{"formula": "C12H10CuN2O8", "sg": "No. 2", "xc": "r²SCAN+rVV10 shifted to the HSE06 gap", "refractive index extrapolated to infinite wavelength": 1.91, "high-frequency dielectric constant": 3.64, "n at 589 nm": 2.00, "long-wavelength birefringence": 0.682, "birefringence at 589 nm": 0.823, "V-number": 11}
{"formula": "CmVO3", "sg": "No. 62", "xc": "r²SCAN+U shifted to the HSE06 gap", "refractive index extrapolated to infinite wavelength": 2.30, "high-frequency dielectric constant": 5.30, "n at 589 nm": 2.46, "long-wavelength birefringence": 0.059, "birefringence at 589 nm": 0.145, "direct absorption onset at α = 1 μm⁻¹ [eV]": 2.22}
{"formula": "TmWO4Br", "sg": "No. 2", "xc": "r²SCAN shifted to the HSE06 gap", "refractive index extrapolated to infinite wavelength": 1.96, "high-frequency dielectric constant": 3.85, "n at 589 nm": 2.01, "long-wavelength birefringence": 0.096, "birefringence at 589 nm": 0.105, "V-number": 31}
{"formula": "RbTl3Br8", "sg": "No. 12", "xc": "r²SCAN+rVV10 shifted to the HSE06 gap", "refractive index extrapolated to infinite wavelength": 1.96, "high-frequency dielectric constant": 3.83, "n at 589 nm": 2.08, "long-wavelength birefringence": 0.088, "birefringence at 589 nm": 0.106, "direct absorption onset at α = 1 μm⁻¹ [eV]": 2.73}
{"formula": "C3H6N2O2S", "sg": "No. 14", "xc": "r²SCAN+rVV10 shifted to the HSE06 gap", "refractive index extrapolated to infinite wavelength": 1.73, "high-frequency dielectric constant": 3.01, "n at 589 nm": 1.76, "long-wavelength birefringence": 0.332, "birefringence at 589 nm": 0.365, "V-number": 34}
{"formula": "(NH4)2Mn3(P2O7)2·2H2O", "sg": "P21/c", "xc": "r²SCAN+U+rVV10 shifted to the HSE06 gap", "refractive index extrapolated to infinite wavelength": 1.60, "high-frequency dielectric constant": 2.55, "n at 589 nm": 1.61, "long-wavelength birefringence": 0.010, "birefringence at 589 nm": 0.010, "V-number": 72}
{"formula": "Rb2TaNiS4", "sg": "No. 70", "xc": "r²SCAN+rVV10 shifted to the HSE06 gap", "refractive index extrapolated to infinite wavelength": 2.06, "high-frequency dielectric constant": 4.24, "n at 589 nm": 2.15, "long-wavelength birefringence": 0.251, "birefringence at 589 nm": 0.310, "direct absorption onset at α = 1 μm⁻¹ [eV]": 2.56}
{"formula": "RbCaNdCl6", "sg": "No. 163", "xc": "r²SCAN+rVV10 shifted to the HSE06 gap", "refractive index extrapolated to infinite wavelength": 1.63, "high-frequency dielectric constant": 2.65, "n at 589 nm": 1.65, "long-wavelength birefringence": 0.015, "birefringence at 589 nm": 0.016, "V-number": 42}
{"formula": "antiferroelectric orthorhombic NaNbO3", "sg": "No. 57", "xc": "r²SCAN shifted to the HSE06 gap", "refractive index extrapolated to infinite wavelength": 2.15, "high-frequency dielectric constant": 4.61, "n at 589 nm": 2.22, "long-wavelength birefringence": 0.064, "birefringence at 589 nm": 0.078, "V-number": 21}
{"formula": "NaInTeSe", "sg": "No. 9", "xc": "r²SCAN+rVV10 shifted to the HSE06 gap", "refractive index extrapolated to infinite wavelength": 2.45, "high-frequency dielectric constant": 6.03, "n at 589 nm": 2.74, "long-wavelength birefringence": 0.218, "birefringence at 589 nm": 0.191, "direct absorption onset at α = 1 μm⁻¹ [eV]": 2.29}
{"formula": "Sr2Np2N5", "sg": "No. 46", "xc": "r²SCAN shifted to the HSE06 gap", "refractive index extrapolated to infinite wavelength": 2.96, "high-frequency dielectric constant": 8.78, "n at 589 nm": 3.70, "long-wavelength birefringence": 0.139, "birefringence at 589 nm": 0.284, "direct absorption onset at α = 1 μm⁻¹ [eV]": 1.82}
{"formula": "CsMgRhCl6", "sg": "No. 149", "xc": "r²SCAN+rVV10 shifted to the HSE06 gap", "refractive index extrapolated to infinite wavelength": 1.77, "high-frequency dielectric constant": 3.14, "n at 589 nm": 1.82, "long-wavelength birefringence": 0.019, "birefringence at 589 nm": 0.028, "V-number": 21}